La2PdPtSi2 [Pc, monoclinic]
functional: BEEF-vdW
remark: doubtful: it includes the strain energy of another functional's geometry
E_mix (ref. LaPdSi and LaPtSi, both I41md): -2.393 meV per atom